DFT results

We ran SevenNet-0 (machine-learned potential) on Co2CuSn in F-43m (under 1.5 GPa pressure) and found that its volume is 13.2 Å³/atom. We ran r2SCAN on ordered Sn0.5Ge0.5 in P63mc (uniaxially strained by -0.8% along [11-20]) and found that its theoretical band gap is 0.00 eV. We ran PBE on CdTaSb2 in P3m1 and found that its volume is 31.1 Å³/atom. We ran GW (G0W0@LDA) on ordered Ge0.5Si0.5O2 in Cmmm (+2.4% equibiaxial strain in (001)) and found that its theoretical smallest direct gap is 5.111 eV. We ran MACE-MPA-0 (machine-learned potential) on HfZr2TiO8 in Amm2 and found that its volume is 11.3 Å³/atom. We ran PBE on β-Si3N4 in P63/m (P63/m symmetry prior to optimization) and found that its bulk modulus is 235 GPa. As measured, Si3N4 (P63/m) has a bulk modulus of 234 GPa (β, ceramic, hot-pressed, textured). When Ga5P2Bi3 in Imm2 (-4.5% equibiaxial strain in (100)) is calculated with PBE, the energy relative to the unstrained cell is 35.45 meV/atom and the mean in-plane stress, positive in tension is -4.455 GPa. When vacancy-ordered double perovskite Cs2PdBr6 is calculated with PET-OMAD-S (machine-learned potential), the volume is 32.8 Å³/atom. When Na2YS2F in Cmmm is calculated with PBEsol, the volume is 21.4 Å³/atom. We ran PBEsol on LuNbO4 in P21 and found that its mean electron mass is 1.70 m_e. We ran PBEsol on rutile GeO2 in P42/mnm (+2% biaxial strain in the (100) plane) and found that its hole mass (harmonic mean over directions) is 1.649 m_e, its energy relative to the unstrained cell is 8.937 meV/atom and its mean in-plane stress, positive in tension is 7.676 GPa. When Zr2HfN3 in P-3m1 is calculated with MACE-MPA-0 (machine-learned potential), the volume is 12.0 Å³/atom.